Computed values

NiAgY2O5 (space group P3) by r²SCAN+U => formation enthalpy -2.48 eV atom⁻¹
Ru3Cu3CaLiO12 (space group R-3) by r²SCAN+U => formation enthalpy -1.40 eV atom⁻¹
Ni4MoP (space group Cmcm) by DFT-r2SCAN => formation enthalpy -0.24 eV atom⁻¹
NiBi2S5 (space group P-1) by r²SCAN+rVV10 => formation enthalpy -0.36 eV atom⁻¹
Sr2BaAs2 (space group P-3m1) by DFT-r2SCAN => formation enthalpy -1.35 eV atom⁻¹
Au4Cu2O3 (space group R-3m) by DFT-r2SCAN => formation enthalpy -0.30 eV atom⁻¹
Pt3P4 (space group P21/c) by r²SCAN+rVV10 => formation enthalpy -0.38 eV atom⁻¹
AlSmSF4 (space group C2/m) by r²SCAN+rVV10 => formation enthalpy -3.63 eV atom⁻¹